Within r²SCAN+D3(BJ), HfI<sub>2</sub>Cl [No. 40] is found to have a crystal density of 5.543 g/cc, a mean nearest-neighbor separation of 2.702 Å, a cell parameter a of 6.222 Å, a unit cell dimension b of 7.278 Å, a lattice constant c of 12.38 Å and an average nearest-neighbor distance around Hf (CN = 8) of 2.845 Å.